Q: What does PBEsol0 give for Ga3As2Sb in Cm?
A: The computed maximum bandgap in the neighbourhood of the Fermi energy is 1.276 eV and the computed ε(lowest unoccupied) − ε(highest occupied) is 1.276 eV.

Task: estimate the RPBE result for a neutral V_Cu center in CuAuNa6O4 in Cmmm (48 atoms/cell).
Answer: computed maximum bandgap in the neighbourhood of the Fermi energy 1.585 eV and computed ε(lowest unoccupied) − ε(highest occupied) 0.000 eV

Q: What does PBE0+D3(BJ) give for an Ag_Zn center in ZnMgGe2O6 in R3 (on 1 of 4 sublattice sites)?
A: The computed maximum bandgap in the neighbourhood of the Fermi energy is 2.985 eV, the computed ε(lowest unoccupied) − ε(highest occupied) is 0.000 eV, the net spin magnetic moment per cell is 1 μ_B and the largest atomic spin magnetic moment is 0.449 μ_B.

Task: estimate the DFT-HSE06 result for Zn2CdSe3 in P3m1.
Answer: computed maximum bandgap in the neighbourhood of the Fermi energy 1.764 eV and computed ε(lowest unoccupied) − ε(highest occupied) 1.764 eV

Q: What does DFT-r2SCAN give for a neutral N_i center in ordered Ge0.5Si2.5N4 in Pm (42 atoms/cell)?
A: The computed maximum bandgap in the neighbourhood of the Fermi energy is 1.619 eV and the computed ε(lowest unoccupied) − ε(highest occupied) is 1.453 eV.

Task: estimate the r2SCAN+rVV10 result for InGaZnO4 in R3m.
Answer: computed maximum bandgap in the neighbourhood of the Fermi energy 1.741 eV and computed ε(lowest unoccupied) − ε(highest occupied) 1.741 eV
Experimentally, InGaZnO4 (R-3m) has a band gap of 3.5 eV (single crystal).

Task: estimate the DFT-PBEsol result for N substituting for O (site 1 of 3) in HfTi3O8 in C222 (1 in 24).
Answer: computed maximum bandgap in the neighbourhood of the Fermi energy 1.102 eV and computed ε(lowest unoccupied) − ε(highest occupied) 0.746 eV

Q: What does HSE06@PBE give for B3P2Sb in P3m1?
A: The computed maximum bandgap in the neighbourhood of the Fermi energy is 0.888 eV and the computed ε(lowest unoccupied) − ε(highest occupied) is 0.888 eV.

Q: What does GFN1-xTB (tight binding) give for Ge7Si5 in Cm?
A: The computed maximum bandgap in the neighbourhood of the Fermi energy is 0.239 eV and the computed ε(lowest unoccupied) − ε(highest occupied) is 0.239 eV.

Q: What does DFT-HSE06 give for β-ruthenium tetraphosphide in P-1?
A: The computed maximum bandgap in the neighbourhood of the Fermi energy is 1.924 eV and the computed ε(lowest unoccupied) − ε(highest occupied) is 1.924 eV.
Experimentally, it has a band gap of 0.64 eV (h, triclinic, powder, 400 to 550 K, thermal gap, twice the resistivity activation energy, resistivity vs temperature).

Q: What does TPSS give for a neutral V_O center (site 3 of 3) in ordered Hf0.25Zr0.75O2 in Immm (24 atoms/cell)?
A: The computed maximum bandgap in the neighbourhood of the Fermi energy is 2.483 eV and the computed ε(lowest unoccupied) − ε(highest occupied) is 0.758 eV.

Q: What does DFT-PBE give for β-trilithium phosphate?
A: The computed maximum bandgap in the neighbourhood of the Fermi energy is 5.923 eV and the computed ε(lowest unoccupied) − ε(highest occupied) is 5.923 eV.
Experiment gives Li3PO4 (γ, Pnma) a band gap of 8.0 eV (single crystal).

Q: What does DFT-PBE give for a Si_Al center in AlCuGe2P4 in I-4 (on 1 of 4 sublattice sites)?
A: The computed maximum bandgap in the neighbourhood of the Fermi energy is 0.378 eV and the computed ε(lowest unoccupied) − ε(highest occupied) is 0.000 eV.

Q: What does r2SCAN+D4 give for a neutral V_Bi center (site 4 of 6) in Bi3Te2Se in P3m1 (36 atoms/cell)?
A: The computed maximum bandgap in the neighbourhood of the Fermi energy is 0.390 eV and the computed ε(lowest unoccupied) − ε(highest occupied) is 0.000 eV.

Task: estimate the DFT-PBEsol result for ordered Ge1.5Si1.5N4 in P31c.
Answer: computed maximum bandgap in the neighbourhood of the Fermi energy 3.537 eV and computed ε(lowest unoccupied) − ε(highest occupied) 3.537 eV

Task: estimate the HSE06@PBE result for ZnO (zinc(II) oxide).
Answer: computed maximum bandgap in the neighbourhood of the Fermi energy 2.457 eV and computed ε(lowest unoccupied) − ε(highest occupied) 2.457 eV
Experiment gives it a band gap of 3.37 eV (wurtzite, bulk).